First-principles data

We ran DFT-r2SCAN on In2SiTe in I-42d, no. 122 and found that its relative energy of the α-NaFeO2-type phase is 202 meV atom⁻¹.
We ran DFT-r2SCAN on Ga2GeSe in I-42d, no. 122 and found that its relative energy of the α-NaFeO2-type phase is 289 meV atom⁻¹.